Compound	Space group	Case	Method	Remark	Result
YTaGe	P4/nmm	-	DFT-PBEsol	-	electronic DOS in a window of about ±0.4 eV centered on the Fermi energy 0.747 states/eV per atom
Ti$_3$TaAl$_8$	Amm2	neutral vacant Ti site (site 2 of 3), 36-atom cell, chemical potentials of the pure elements	DFT-PBEsol	-	defect formation enthalpy ΔH$_f$ 2.2 eV
Co$_2$Cu$_5$(100) slab	C2/m	8.2-Å-thick slab	r²SCAN+rVV10	-	specific surface energy 2.3 J/m2
GaAl6N7	Imm2	Si substituting for Al (site 3 of 3), 8.33% Si	DFT (r2SCAN)	-	lattice parameter a 3.093 angstrom; b-axis length 21.65 angstrom; unit cell dimension c 4.373 angstrom; average nearest-neighbor distance at the 4-coordinate dopant site 1.779 angstrom; ΔV$_{atom}$/V$_{atom}$ -0.879 %
NaTlCl4	I41/a	-	hybrid DFT (HSE06)	-	calculated energy gap 3.4 eV
RuB	I41md	(110) surface, 4.0 Å film	PET-MAD-S 1.6 (machine-learned potential)	-	specific surface energy 3.4 J/m2
BeZnGe2As4	I-4	-	DFT (r2SCAN)	-	CBM effective mass 0.21 mₑ
Nb$_3$Al$_5$	P4/mmm	Fe incorporated on the Al sublattice (next to 6 Al and 6 Nb), substitution level 1/20	MS-PBEl	doubtful	total spin magnetic moment of the cell 2.125 Bohr magnetons
MnRe$_3$Al$_2$	Amm2	-	RPA@r²SCAN	-	Mn$_2$Al–Re$_2$Al mixing energy (I4/mmm endmembers as reference) 24.63 meV per atom
CdZn$_2$Se$_3$	I-4m2	neutral native Zn interstitial, calculated in a cell of 30 atoms	DFT (r2SCAN)	-	displacement d$_{max}$ of the most displaced host atom 0.202 angstrom
NbNi	P4/mmm	(101) surface, 13.2 Å film	WC	doubtful: it includes the strain energy of another functional's geometry	specific surface energy 2.4 J/m2
Ta$_2$NbMoS$_8$	Pmm2	Br incorporated on the S sublattice (next to 2 Mo and 1 Ta), substitution level 1/16	DFT (LDA)	doubtful: it includes the strain energy of another functional's geometry	substitutional energy -0.2 eV
Al4GaB5P8As2	Cm	-	DFT-PBEsol	doubtful: it relaxed to a cell whose proportions differ from the given one's by over 8%	E$_{form}$ -0.1 eV atom⁻¹
Sr$_5$Sn$_2$	-	thin film exposing the (001) face, roughly 8 angstroms thick	DFT (r2SCAN)	-	calculated smallest valence-to-conduction band gap at the same k-point 0.209 eV
Sc2S3	-	Se substituting for S (3-fold site) in a sheet, 1 in 21	DFT (r2SCAN)	-	lattice parameter a 3.740 angstrom; distance between the outermost atomic planes 6.022 angstrom; average nearest-neighbor distance at the 3-coordinate dopant site 2.596 angstrom; relative change in area per atom 0.291 %
AuBiTe(001) slab	P2$_1$3	10.3-Å-thick slab	HSE12s	-	CBM depth below vacuum 4.3 eV
TaPd	P4/nmm	W incorporated on the Pd sublattice, doped with 6.25% tungsten	v2-sregTM	-	electronic DOS in a window of about ±0.4 eV centered on the Fermi energy 0.596 states/eV per atom
La$_2$AsTe	R-3m	neutral vacant As site, calculated in a cell of 28 atoms	hybrid DFT (HSE06)	-	electronic DOS in a window of about ±0.4 eV centered on the Fermi energy 0.378 states/eV per atom
CdZn3S3Se	P1	-	Stillinger-Weber (force field)	-	volume 22 A^3/atom
HfGe$_3$Si$_2$N$_8$	C2/m	neutral Ge on the Si site, calculated in a cell of 28 atoms	DFT-PBEsol	-	calculated maximum gap around the Fermi energy 1.125 eV; calculated highest occupied to lowest unoccupied eigenvalue gap 1.125 eV
beta-FeB(001) slab	-	7.9-Å-thick slab	DFT (r2SCAN)	doubtful: it includes the strain energy of another functional's geometry	specific surface energy 2.4 J/m2
K$_4$CdBi$_2$(11-20) slab	R-3m	9.1-Å-thick slab	r²SCAN+SOC	doubtful: it includes the strain energy of another functional's geometry	specific surface energy 0.3 J/m2
Gd$_2$GeO$_5$	P2$_1$/c	Ta incorporated on the Ge sublattice, substitution level 1/4	DFT-PBEsol	-	calculated maximum gap around the Fermi energy 3.281 eV; calculated highest occupied to lowest unoccupied eigenvalue gap 0.000 eV
Pt7Ge	Fm-3m	neutral Ge vacancy, 32-atom cell, Pt-rich	rev-vdW-DF2	-	defect formation enthalpy ΔH$_f$ 0.5 eV
LaAuSb	P6$_3$/mmc	Sn incorporated on the Sb sublattice, substitution level 1/12	BLYP	doubtful: it includes the strain energy of another functional's geometry	substitutional energy 0.6 eV
ordered MoS$_{1.25}$Se$_{0.75}$	P3m1	Sb incorporated on the S sublattice (site 1 of 5), doped with 6.67% antimony	vdW-DF-cx	doubtful	total spin magnetic moment of the cell 0.208 Bohr magnetons; largest local spin magnetic moment μ$_{spin}$ 0.049 Bohr magnetons
CuHgF$_5$	P-1	Br incorporated on the F sublattice (next to 2 Cu), substitution level 1/20	LC-ωPBE	doubtful	calculated maximum gap around the Fermi energy 6.874 eV; calculated highest occupied to lowest unoccupied eigenvalue gap 6.874 eV
FePd$_2$Ni$_6$(100) slab	C2/m	10.2-Å-thick slab	HISS	doubtful: the run may have ended in a false, metastable or unconverged electronic or spin state	net magnetic moment μ 1.0 Bohr magnetons per atom
AuAg$_3$In$_8$(111) slab	Pm-3m	3.8-Å-thick slab	DFT (r2SCAN)	doubtful	electronic DOS in a window of about ±0.2 eV centered on the Fermi energy 0.544 states/eV per atom
W$_2$B	I4/mcm	-	OFR2	-	electronic DOS in a window of about ±0.4 eV centered on the Fermi energy 0.538 states/eV per atom
Sr$_2$Pt$_4$Si$_3$	C2	neutral Si on the Pt site (3-fold site), calculated in a cell of 36 atoms	DFT-PBEsol	-	electronic DOS in a window of about ±0.4 eV centered on the Fermi energy 0.493 states/eV per atom
CsNbP$_2$O$_8$	C2/m	neutral Cu in an interstitial position, 36-atom cell, chemical potentials of the pure elements	DFT (r2SCAN)	-	defect formation enthalpy ΔH$_f$ 1.6 eV